{"formula": "chalcopyrite CuGaSe2(110) surface", "xc": "r²SCAN+rVV10", "ionization potential [eV]": 5.30}
{"formula": "ZrP2O6F2", "sg": "P-3m1, #164", "xc": "HSE06+D3", "E_form [eV atom⁻¹]": -2.88}
{"formula": "FeCo3", "sg": "Pm-3m, #221", "xc": "DFT-r2SCAN", "E_form [eV atom⁻¹]": -0.01}
{"formula": "Dy3Co6Ge5", "sg": "Immm", "xc": "DFT-r2SCAN", "bulk modulus K [GPa]": 121}
{"formula": "BaFeTeO6", "sg": "P312", "xc": "r²SCAN+U", "remark": "the magnetic order is undecided", "magnetization M [Bohr magnetons per atom]": 0.44}
{"formula": "Ag3PSe4", "sg": "Pmn21, #31", "xc": "DFT-HSE06", "computed smallest valence-to-conduction band separation at the same k-point [eV]": 1.54, "computed E_gap with SO coupling [eV]": 1.40}
{"formula": "Sr6Ni", "sg": "Pnma", "xc": "DFT-PBEsol", "shear modulus of elasticity [GPa]": 9, "Young's modulus E [GPa]": 22}
{"formula": "DyPdIn", "sg": "P-62m", "case": "(10-11) surface", "xc": "DFT-r2SCAN", "surface energy γ [J m⁻²]": 1.26}
{"formula": "CaIrF6", "sg": "R-3, #148", "xc": "DFT-HSE06", "computed smallest valence-to-conduction band separation at the same k-point [eV]": 2.18}
{"formula": "Pd5Se8", "sg": "F-43m", "xc": "DFT-r2SCAN", "E_form [eV atom⁻¹]": -0.30}
{"formula": "LiAl5S8", "sg": "P-42m", "xc": "diffusion Monte Carlo on cohesion (with LDA's fixed nodes)", "DMC atomization energy per atom [eV atom⁻¹]": 4.43}
{"formula": "Ti3S", "sg": "Cmcm, #63", "case": "compare: mixture", "xc": "DFT (LDA)", "band gap calculated within the local density approximation [eV]": 0.00, "measured": "Ti3S (phase not stated): band gap = 0 eV (metallic, no gap)"}